Calculated properties

Cl diffusion in Mo (bulk) / GGA-PBEsol (remark: the same calculation in r2SCAN missed its lab check) / relative energy of substitutional Cl, referenced to the most stable Cl state there: 0.00 eV / E(Cl interstitial or interstitialcy) − E(most stable Cl state there): 3.10 eV
bare C54-TiSi2(001), N atom (in N2; bonded to N) of reacted N2O (split into N2 (on Ti) and O (on Si and Ti)), coverage 0.64 per nm² / r²SCAN on r²SCAN+rVV10 geometries (remark: the thin slab distorts; the surface is metastable, as it has a lower form; other products may be lower) / net Bader charge of the nitrogen atom in the ground state: 0.22 e / Bader charge of N with the core hole (hole charge included): -0.68 e / Bader electrons gained by the adsorbate upon core-hole creation (overestimates the charge transfer): 1.12
gas-phase dissociative ionization e⁻ + AlCl3(SMe2) → AlCl3⁺ + Me2S + 2 e⁻ / PBE0-D3(BJ)//ωB97X-D3(BJ) (remark: not checked against measurements) / thermochemical threshold Eth(0 K): 12.53 eV
OH-bearing a-Al₂O₃ + 7.2 HF(ads)/nm² in a rearranged geometry, 1.11 nm² supercell / r²SCAN+rVV10 (remark: a rebuilt layer, which a real surface needn't reach; from a provisional projection; one patch of a glass that a learned potential made) / mean ICOHP of the intact Al–O back bonds before modification, for surface Al bonded to 1 F of the added atoms: -5.75 eV / average Al-O back-bond ICOHP after surface modification (unbroken bonds, surface Al with 1 added F): -5.90 eV
amorphous mixed oxide of indium, gallium and zinc in the atomic proportions 2:2:1, O atom (bonded to 3 Ga; 3.24 Å from the defect) at interstitial H (charge -1; as a hydroxyl; nearest metals Zn at 2.4 Å, Ga at 2.5 Å, In at 2.5 Å, In at 3.0 Å and Ga at 3.2 Å) / r2SCAN meta-GGA (remark: such values missed their lab check; a learned potential made the glass; it may ionize in a larger cell; metals trap two of the electrons, and in HSE06 such forms are almost never as stable as charge +1) / ¹⁷O quadrupole coupling constant (C_Q): 5.79 MHz / quadrupolar asymmetry: 0.34
gaseous WCl2Br⁺, cation of: bromodichlorotungsten / ωB97M-V//ωB97X-D3(BJ) (remark: a ground state's spin is unsure) / ground-state 2S + 1 value: 3
Ag(111) with 0.9 Cl per nm² on its terrace, etch step *AgCl + *Cl → AgCl2(g) (the Ag is an adatom, and takes Cl from the terrace), 1.15 nm² cell / r²SCAN+rVV10 (remark: not checked against measurements; the saddle may be that of another motion) / forward activation energy: 0.06 eV / reverse activation barrier relative to the adsorbed products: 0.06 eV
gas-phase dissociative electron attachment e⁻ + NiMe → Ni⁻ + CH3 / ωB97M-V//ωB97X-D3(BJ) (remark: not checked against measurements; the double hybrid and the other functionals disagree) / thermochemical threshold Eth(0 K): 1.56 eV